DFT results

r²SCAN+rVV10 run on InAlSbAs (P3m1) finished: computed largest gap near EF = 0.312 eV, computed E_LUMO − E_HOMO = 0.312 eV
HSE run on tetragonal SrPd2Si2(100) surface (#139), thickness t = 10.7 Å finished: E_vac − EF = 3.74 eV
LDA run on AlB2-type ScB2 (P6/mmm), Lu substituting for Sc, 1 in 18 (remark: doubtful: it includes the strain energy of another functional's geometry) finished: substitution energy = 0.56 eV
HSE run on Pd8SbSe2 (C2/m), (100) surface, 20.9 Å film finished: electronic density of states near the Fermi level (within about 0.2 eV) = 0.315 states/eV per atom